compound & space group & case & theory & result \\
\hline
Zr$_4$O$_2$SbS & No. 187 & shear strain of +0.75% between the [0001] and [1$\bar{1}$00] directions & WC & density of states within about 0.2 eV of the Fermi level 0.515 states/eV per atom \\
Fe$_3$Ta$_4$ & No. 191 & - & PBEsol+SOC & density of states within about 0.2 eV of the Fermi level 0.909 states/eV per atom; largest spin moment on one atom 1.508 μB; largest orbital moment on one atom, in size 0.066 μB \\